{"formula": "film of tetragonal ZnSnP₂(110) on tetragonal CdSnP₂(110)", "xc": "r2SCAN+rVV10 with HSE06 band edges", "VBO (film − the substrate) [eV]": 0.00870, "CBO (film − the substrate) [eV]": 0.527}
{"formula": "hexagonal TaSi₂(0001)/orthorhombic CaZrO₃(010) interface, lattice match 2", "xc": "r2SCAN+rVV10", "remark": "this method failed a lab check: work of separation", "ideal work of separation [J/m2]": 1.69}
{"formula": "tetragonal Co₂B(101)/cubic Ge(100) interface", "xc": "r2SCAN+rVV10", "shortest interatomic distance across the interface [angstrom]": 2.20, "interface dipole [eV]": -0.0599}
{"formula": "fcc Al(110)/cubic Ba₂MgWO₆(110) interface, lattice match 3", "xc": "r2SCAN+rVV10", "shortest interatomic distance across the interface [angstrom]": 1.77, "interface dipole [eV]": 1.25}